Computed values

* amorphous InGaZnO₄ quenched at 270 K/ps, In atom (bonded to 6 O; 2.46 Å from the defect) at interstitial H (charge +1; as a hydroxyl; nearest metals Ga at 2.3 Å, In at 2.5 Å, Ga at 2.5 Å, Zn at 2.6 Å and Ga at 2.7 Å): r2SCAN (remark: not checked against measurements; a learned potential made the glass; without the cell's charged background, about 0.2 eV higher per unit of positive charge; with the core hole its sign may differ) initial-state chemical shift of the In 1s binding energy from its mean in the defect-free film 0.00 eV, initial-state chemical shift of the In 1s XPS binding energy from the same atom's defect-free value 0.32 eV
* amorphous oxide of In and Zn in the atomic ratio 1:3, In atom (bonded to 6 O; 3.59 Å from the defect) at interstitial H (charge -1; as H on metal; nearest metals Zn at 1.6 Å, Zn at 1.8 Å, In at 2.2 Å, Zn at 2.6 Å and Zn at 3.4 Å): r2SCAN (remark: not checked against measurements; a learned potential made the glass; usually not the lowest form at this charge; includes a lasting rearrangement of the glass; without the cell's charged background, about 0.2 eV higher per unit of positive charge; with the core hole its sign may differ) initial-state chemical shift of the In 1s binding energy from its mean in the defect-free film 0.46 eV, initial-state chemical shift of the In 1s XPS binding energy from the same atom's defect-free value 0.12 eV
* amorphous In-Ga-Zn oxide (In:Ga:Zn = 5:1:6), In atom (bonded to 6 O; 2.97 Å from the defect) at an O vacancy holding two H (charge +2; as one H on metal and a hydroxyl; the missing O was bonded to 3 In; nearest metals In at 2.0 Å, In at 2.3 Å, In at 2.6 Å, In at 2.9 Å and In at 3.3 Å): r2SCAN (remark: not checked against measurements; a learned potential made the glass; without the cell's charged background, about 0.2 eV higher per unit of positive charge; with the core hole its sign may differ) initial-state chemical shift of the In 1s binding energy from its mean in the defect-free film -0.36 eV, initial-state chemical shift of the In 1s XPS binding energy from the same atom's defect-free value 0.26 eV
* a-InGaZnO (In:Ga:Zn = 1:1:2), In atom (bonded to 6 O; 3.71 Å from the defect) at interstitial H (charge -1; as H on metal; nearest metals Zn at 1.7 Å, Zn at 1.9 Å, In at 2.2 Å, Zn at 2.7 Å and Ga at 3.5 Å): r2SCAN (remark: not checked against measurements; a learned potential made the glass; usually not the lowest form at this charge; without the cell's charged background, about 0.2 eV higher per unit of positive charge; with the core hole its sign may differ) initial-state chemical shift of the In 1s binding energy from its mean in the defect-free film -0.45 eV, initial-state chemical shift of the In 1s XPS binding energy from the same atom's defect-free value -0.20 eV
* amorphous In₂O₃, In atom (bonded to 5 O; 3.97 Å from the defect) at an O vacancy holding one H (charge +1; as H on metal; the missing O was bonded to 3 In; nearest metals In at 2.1 Å, In at 2.3 Å, In at 3.1 Å, In at 3.7 Å and In at 3.9 Å): r2SCAN (remark: not checked against measurements; a learned potential made the glass; includes a lasting rearrangement of the glass; without the cell's charged background, about 0.2 eV higher per unit of positive charge; with the core hole its sign may differ) initial-state chemical shift of the In 1s binding energy from its mean in the defect-free film 0.14 eV, initial-state chemical shift of the In 1s XPS binding energy from the same atom's defect-free value 0.02 eV
* a-InGaZnO (In:Ga:Zn = 2:1:1), In atom (bonded to 6 O; to 5 O without the defect; 3.48 Å from the defect) at interstitial H (charge -1; as H on metal; nearest metals In at 1.8 Å, In at 2.3 Å, Zn at 2.4 Å, Zn at 3.0 Å and Zn at 3.1 Å): r2SCAN (remark: not checked against measurements; a learned potential made the glass; usually not the lowest form at this charge; without the cell's charged background, about 0.2 eV higher per unit of positive charge; with the core hole its sign may differ) initial-state chemical shift of the In 1s binding energy from its mean in the defect-free film -0.08 eV, initial-state chemical shift of the In 1s XPS binding energy from the same atom's defect-free value -0.50 eV
* amorphous In-Ga oxide (In:Ga = 1:1), In atom (neighbours O at 2.09, 2.14, 2.14, 2.19 and 2.28 Å; nearest metal In at 3.03 Å; 3.03 Å from the defect) at interstitial H (charge +1; as a hydroxyl; nearest metals In at 2.6 Å, In at 2.7 Å, In at 2.7 Å, In at 3.0 Å and Ga at 3.0 Å): r2SCAN (remark: not checked against measurements; a learned potential made the glass; includes a lasting rearrangement of the glass; without the cell's charged background, about 0.2 eV higher per unit of positive charge; with the core hole its sign may differ) initial-state chemical shift of the In 1s binding energy from its mean in the defect-free film 0.76 eV, initial-state chemical shift of the In 1s XPS binding energy from the same atom's defect-free value 0.24 eV
* a-InGaZnO (In:Ga:Zn = 1:2:1), In atom (with a share of the trapped electrons; neighbours O at 2.11, 2.19, 2.34 and 2.43 Å; H at 2.22 Å; nearest metal Ga at 2.60 Å; 2.13 Å from the defect) at an O vacancy holding one H (charge -1; as H on metal; the missing O was bonded to 1 In, 1 Ga and 1 Zn; nearest metals Ga at 1.7 Å, In at 2.1 Å, Zn at 2.5 Å, Ga at 2.9 Å and Ga at 3.1 Å): r2SCAN (remark: not checked against measurements; a learned potential made the glass; it may ionize in a larger cell; metals trap two of the electrons, and in HSE06 such forms are almost never as stable as charge +1; without the cell's charged background, about 0.2 eV higher per unit of positive charge; with the core hole its sign may differ) initial-state chemical shift of the In 1s binding energy from its mean in the defect-free film -0.01 eV, initial-state chemical shift of the In 1s XPS binding energy from the same atom's defect-free value 0.02 eV